Q: What does r²SCAN give for Ti migration by the vacancy mechanism in MoP (space group P-6m2) (on Mo's site, paired with a vacancy of Mo) (remark: a structure wasn't relaxed in its final electronic state)?
A: The Q_Bader(Ti), lowest-energy state is 1.42 e, the local magnetic moment on Ti in the most stable configuration is 0 μ_B, the defect relaxation volume in the ground state is -1.5 Å^3, the shortest Ti-P distance in the lowest-energy state is 2.46 angstrom and the shortest Ti-Mo distance in the lowest-energy state is 3.18 angstrom.

Q: What does r2SCAN on r2SCAN+rVV10 geometries give for a Ti atom (in Br3Ti; bonded to 3 Br, and to 3 Ni and Si of the surface) of reacted TiBr4 (split into Br3Ti (on Ni and Si) and Br (on Si)) on bare NiSi(010), in the setting Pnma, whose b is the shortest axis (coverage 0.89 per nm²) (remark: the thin slab distorts; the surface is metastable, as it has a lower form; other products may be lower)?
A: The Ti Bader charge (ground state) is 1.51 e, the Bader charge of Ti with the core hole (hole charge included) is 1.14 e and the adsorbate's uptake of Bader electrons in response to core ionisation (overstates the charge transfer) is 1.26.